Calculated properties

MgCs2BrClI2 (Immm, orthorhombic); PBEsol (remark: without LO-TO splitting); highest optical phonon frequency at Γ: 210 cm⁻¹
pyrite-type tin dioxide, strained +0.75% in shear between [110] and [001]; r²SCAN (remark: without LO-TO splitting); highest optical phonon frequency at Γ: 657 cm⁻¹; vs observed: unstrained SnO2 (rutile, P42/mnm): highest zone-centre phonon = 776 cm⁻¹ (single crystal, B2g, Raman)